Calculated properties

compound & case & functional & remark & energy relative to the polar form [meV per 4-atom cell] \\
\hline
1L-SnSe in the SnS-type phase & at -2% strain along the zigzag axis with the other axis held, in a form that is relaxed from a start with the two planes slid opposite ways, and the metals close together between the chalcogens, on the polar form's lattice & r²SCAN & not checked against measurements & 166.63 \\